DFT results

Q: What does DFT-PBEsol give for a neutral S-site vacancy (V_S) in tavorite NiLiSO4F (simulation box of 32 atoms)?
A: The total magnetic moment per cell is 0.000 μ_B and the largest on-site spin moment is 1.633 μ_B.

Q: What does DFT-PBEsol give for vanadium-site Cr (Cr_V) in triclinic VLi3OF5 [P1, No. 1] (1-in-4 replacement)?
A: The total magnetic moment per cell is 5 μ_B and the largest on-site spin moment is 1.681 μ_B.

Task: estimate the DFT-PBEsol result for neutral antisite Mn on the Ge sublattice (Mn_Ge) in cubic CoMnTiGe [F-43m, No. 216] (simulation box of 32 atoms) (remark: doubtful).
Answer: total magnetic moment per cell 2.999 μ_B and largest on-site spin moment 2.276 μ_B

Q: What does DFT (r2SCAN) give for Cs-site Ba (Ba_Cs) in tetragonal PtCs2F4Cl2 [I4/mmm, No. 139] (1-in-8 replacement)?
A: The total magnetic moment per cell is 0.934 μ_B and the largest on-site spin moment is 0.135 μ_B.

Task: estimate the DFT (r2SCAN) result for Ag substituting for Mg in MgLa2GeO6 [R-3] (1 in 4).
Answer: total magnetic moment per cell 1 μ_B and largest on-site spin moment 0.447 μ_B

Task: estimate the DFT (LDA) result for a neutral B-site vacancy (V_B) in rhombohedral Ga4BP5 [R3m, No. 160] (simulation box of 40 atoms) (remark: doubtful: the moment doesn't fit the electron count, so bands are partly filled on this k-mesh).
Answer: total magnetic moment per cell 0.556 μ_B and largest on-site spin moment 0.052 μ_B

Task: estimate the HISS result for a neutral N interstitial (N_i) in monoclinic CrHf5N6 [P2/m, No. 10] (simulation box of 24 atoms).
Answer: total magnetic moment per cell 5.184 μ_B

Task: estimate the DFT (r2SCAN) result for Te-site As (As_Te) (site 2 of 3) in monoclinic Cd2Mg2SeTe3 [C2, No. 5] (1-in-12 replacement).
Answer: total magnetic moment per cell 1 μ_B and largest on-site spin moment 0.368 μ_B